Computed values

crystal, space group, system, theory, remark, result
AlN, No. 186, "C substituting for N at a c-type threading screw dislocation (TSD), b = [0001], line direction [0001], lowest-energy core found, one defect every 10.0 Å along the line", r2SCAN, not checked against measurements, "ε(+2/+1) − E_VBM,bulk at the core 1.58 eV; ε(+1/-1) − E_VBM,bulk at the core 2.16 eV; ε(+1/0) − E_VBM in the bulk 0.23 eV; ε(0/-1) − E_VBM in the bulk 1.21 eV"
SiC, No. 186, "Ni_Si at the C-core 90° Shockley partial in the basal plane, 4H polytype, Burgers vector 1/3⟨1-100⟩, line along ⟨11-20⟩, glide plane (0001), core structure: glide set, with the single-period reconstruction, one defect per 12.3 Å of line", HSE06 on r²SCAN geometries, not checked against measurements, ε(0/-1) − E_VBM in the bulk 0.82 eV; ε(-1/-2) − E_VBM in the bulk 2.28 eV
Si, No. 227, "Ru substituting for Si at the 90° Shockley partial, Burgers vector 1/6⟨112⟩, line along ⟨110⟩, glide plane (111), core structure: glide set, with the single-period reconstruction, one defect per 15.4 Å of line", r2SCAN, not checked against measurements, "ε(0/-1) − E_VBM,bulk at the core 0.34 eV"